Calculations on migration of the palladium interstitial in zinc blende carborundum (path: the lowest for long-range travel, charge +1) with DFT (r2SCAN) (remark: not checked against measurements) yield an activation energy for migration under hydrostatic strain, volume change -1.5% of 1.507 eV, an activation energy for migration under hydrostatic strain, volume change +1.5% of 1.485 eV, an Em at -2% biaxial (001) in-plane strain, most favourable orientation of 1.375 eV, an Em at +2% biaxial (001) in-plane strain, most favourable orientation of 1.368 eV, a minimum hopping barrier among orientations at ε = -1% under uniaxial stress σ ∥ [110] of 1.475 eV and a minimum hopping barrier among orientations at ε = +1% under uniaxial stress σ ∥ [110] of 1.446 eV.

Calculations on migration of the argon interstitial in cubic calcium difluoride in Fm3̄m, cubic (path: the lowest for long-range travel, charge 0) with DFT (r2SCAN) (remark: not checked against measurements) yield an activation energy for migration under hydrostatic strain, volume change -1.5% of 1.053 eV, an activation energy for migration under hydrostatic strain, volume change +1.5% of 0.998 eV, an Em at -2% biaxial (001) in-plane strain, most favourable orientation of 1.043 eV, an Em at +2% biaxial (001) in-plane strain, most favourable orientation of 0.939 eV, a minimum hopping barrier among orientations at ε = -1% under uniaxial stress σ ∥ [110] of 0.975 eV and a minimum hopping barrier among orientations at ε = +1% under uniaxial stress σ ∥ [110] of 0.964 eV.